Simulation summary

Calculations on Ge3Si3N8 (space group R3) with PBE yield a static dielectric constant of 10.5. Calculations on SrIr2 intermetallic (space group Fd-3m) (+1% biaxial strain in the (001) plane) with PW91 yield a N(E) within ~0.2 eV of E_F of 1.115 states/eV per atom, a strain energy of 2.193 meV atom⁻¹ and an avg. in-plane stress (+ = tension) of 1.713 GPa. With PBEsol, we obtain for the strontium nickel germanide SrNi2Ge2 (space group I4/mmm) a V/N of 17.3 Å3/atom. Calculations on AgNaO (space group P4/mmm) with PBE yield a lowest zone-center optical phonon frequency (negative if imaginary) of 57.44 cm^-1. With PET-OMat-S (machine-learned potential), we obtain for Co2NiSi6 (space group P-3m1) (-1.5% biaxial strain in the (0001) plane) a V/N of 12.7 Å3/atom. Calculations on the ruthenium cobalt nickel silicide RuCo2NiSi8 (space group C2/m) with r2SCAN yield a unit-cell edge length a of 12.75 angstrom, a lattice parameter b of 3.787 angstrom, a c lattice constant of 6.639 angstrom, a ρ of 5.280 g/cc, an average nearest-neighbor distance of 2.305 angstrom and an angle between the a and c axes of the conventional cell of 99.75 °. Calculations on IrRhCo2 (space group R-3m) with PBE yield a net magnetization of 0.98 μB per atom. Calculations on Ti3TaAl8 intermetallic (space group Imm2) with PET-OMat-S (machine-learned potential) yield a bulk modulus B of 111 GPa. With PBE+D3, we obtain for the cesium sodium selenide Cs5NaSe3 (space group P-62m) a theoretical minimum vertical band gap of 1.250 eV. Calculations on Co5Ni2Cu (space group P3m1) with PET-OMat-S (machine-learned potential) yield a V/N of 10.9 Å3/atom. With LAK, we obtain for cubic CaTiO3 (space group Pm-3m) (at 6 GPa) an electron effective mass m* of 0.61 m0. Calculations on PbZnSeTe (space group R3m) with vdW-DF yield a ΔH_f of -0.42 eV atom⁻¹. Calculations on Sr3SO6 (space group Cmcm) (at 2 GPa) with PBE yield an electron effective mass m* of 0.54 m0. Calculations on the manganese gallium silicide Mn2GaSi (space group Pmn2_1) (spins alternating (100) planes) with AM05 (remark: doubtful: it includes the strain energy of another functional's geometry) yield a total energy relative to the ferromagnetically initialized calculation of 22.14 meV per Mn atom. With HSE06@PBE, we obtain for Cs6OCl4 (space group R-3c) a theoretical VBM–CBM gap of 3.67 eV. Calculations on Li2TaNbO6 (space group R3) (+2% biaxial strain in the (0001) plane) with PBEsol yield a perpendicular strain ε_⊥ along the (0001) normal of -1.137 %. With PBEsol, we obtain for ordered PdGe0.5Si0.5 (space group Pmn2_1) (-1% biaxial strain in the (100) plane) a unit-cell edge length a of 3.533 angstrom, a lattice parameter b of 5.631 angstrom, a c lattice constant of 6.094 angstrom, a ρ of 8.589 g/cc, an average nearest-neighbor distance of 2.454 angstrom and a shortest bond length from Si to its first coordination sphere of 2.419 angstrom. With PBE+D3(BJ), we obtain for Mo2V2S7Se (space group Pm) (-3% uniaxial strain along [001]) a N(E) within ~0.4 eV of E_F of 0.316 states/eV per atom, a spin polarisation near the Fermi level of -22.82 %, a maximum site-projected spin moment of 0.638 μ_B, a strain energy of 3.853 meV atom⁻¹ and a uniaxial stress (tension positive) of -2.259 GPa. Calculations on ZrTi3O8 (space group P-4m2) (-3% uniaxial strain along [001]) with rigid-ion Morse (force field) yield a V/N of 12.0 Å3/atom. With SevenNet-l3i5 (machine-learned potential), we obtain for ScGaO3 (space group R32) (-1.2% biaxial strain in the (0001) plane) a V/N of 10.9 Å3/atom. With PBE+D3(BJ), we obtain for the titanium tin sulfide TiSnS4 (space group P3m1) (-0.75% uniaxial strain along [11-20]) (remark: doubtful) a harmonic average of the effective mass of holes over crystal directions of 0.234 m0. With PBEsol, we obtain for Ag2Sc2Se3Te (space group Fmm2) a ρ of 4.980 g/cc, an average nearest-neighbor distance of 2.597 angstrom, a unit-cell edge length a of 8.700 angstrom, a lattice parameter b of 8.734 angstrom, a c lattice constant of 11.76 angstrom and an average of the 4 shortest interatomic distances from the Sc site of 2.614 angstrom. With PBE, we obtain for ordered AlP0.4As0.6 (space group R3m) (+1% biaxial strain in the (0001) plane) a harmonic average of the effective mass of holes over crystal directions of 0.273 m0, a strain energy of 2.144 meV atom⁻¹ and an avg. in-plane stress (+ = tension) of 1.571 GPa. Calculations on C5NbSi4 (space group I-4m2) (-0.5% uniaxial strain along [001]) with BLYP yield a N(E) within ~0.2 eV of E_F of 0.333 states/eV per atom.